Simulation summary

1. monoclinic HPbSeCl (#12), (001) biaxial strain, ε = +3%: LDA energy relative to the unstrained structure 3.700 meV per atom, average in-plane normal stress (+ tensile, − compressive) 0.848 GPa
2. wurtzite BeSe, [1$\bar{1}$00]–[11$\bar{2}$0] shear strain: +3%: r2SCAN energy relative to the unstrained structure 2.741 meV per atom, shear stress component 1.693 GPa
3. β-BeO, uniaxial [001] strain of +1%: PBEsol energy relative to the unstrained structure 0.775 meV per atom, σ (uniaxial, tension positive) 3.955 GPa
4. trigonal Ca$_{2}$Au$_{2}$AsP (#156), [0001]–[11$\bar{2}$0] shear strain: +3.6%: HSE06 (remark: doubtful) energy relative to the unstrained structure 2.082 meV per atom, shear stress component 0.878 GPa
5. monoclinic Cd$_{3}$ZnSe$_{3}$Te (#6), (010) biaxial strain, ε = -2.4%: PBEsol energy relative to the unstrained structure 7.304 meV per atom, average in-plane normal stress (+ tensile, − compressive) -1.673 GPa
6. orthorhombic Cu$_{2}$GeSSe$_{2}$ (#36), ε$_{biax}$ = +2.4% in the (010) plane, all other strains zero: PBEsol energy relative to the unstrained structure 11.78 meV per atom, average in-plane normal stress (+ tensile, − compressive) 3.717 GPa
7. monoclinic Ga$_{2}$Al$_{4}$PNAs$_{4}$ (#8), [001]–[010] shear strain: +4.5%: r2SCAN energy relative to the unstrained structure 7.229 meV per atom, shear stress component 2.577 GPa
8. LiSn2I5 (C2), -1% uniaxial strain along [100]: AM05 energy relative to the unstrained structure 0.191 meV per atom, σ (uniaxial, tension positive) -0.140 GPa
9. rhombohedral YSc$_{2}$AlN$_{4}$ (#166), (10$\bar{1}$0) biaxial strain, ε = -0.8%: r2SCAN energy relative to the unstrained structure 1.981 meV per atom, average in-plane normal stress (+ tensile, − compressive) -3.537 GPa
10. trigonal InGa$_{3}$PSb$_{3}$ (#156), uniaxial [0001] strain of +2%: PET-OMat-S (machine-learned potential) energy relative to the unstrained structure 2.897 meV per atom, σ (uniaxial, tension positive) 1.609 GPa
11. Lu2O2Te (P-3m1), +1% biaxial strain in the (10-10) plane: r2SCAN energy relative to the unstrained structure 2.400 meV per atom, average in-plane normal stress (+ tensile, − compressive) 2.124 GPa
12. Ga2Al2P3Sb (R3m), +6.75% shear strain between [0001] and [1-100]: PBEsol energy relative to the unstrained structure 11.53 meV per atom, shear stress component 2.526 GPa